DFT results

CaSmCoRuSi2 [P4/nmm]
functional: r²SCAN
bulk modulus: 83 GPa

neodymium manganese vanadium oxide (NdMn3V4O12) [Im-3]
functional: r2SCAN+U
energy of formation: -2.6 eV per atom

barium ruthenium oxide (Ba2Ru3O9) [I23], (111) surface
functional: r²SCAN
surface energy: 1.0 J/m²

strontium copper zinc fluoride (SrCuZnF7) [P2_1]
functional: r²SCAN
theoretical band gap: 1.2 eV

zinc vanadium oxide (Zn3VO5) [P2_1]
functional: r2SCAN+U
volume: 11 Å³ per atom

MnBe3 [P-4m2]
functional: r²SCAN
density: 3.82 g/cm³
energy above competing phases: 33 meV/atom
cohesive energy: 3.81 eV/atom
states at Fermi level: 0.24 per eV per atom

Ti3Se7 [P-1]
functional: r2SCAN+rVV10
bulk modulus: 45 GPa

Sr2Fe3PoO6 [P4_2/mmc]
functional: r²SCAN
energy of formation: -2.0 eV per atom